{"compound": "In2HgTe2", "space_group": "P21/m, #11", "method": "SG4", "DOS within ~0.2 eV of EF [states/eV per atom]": 0.374}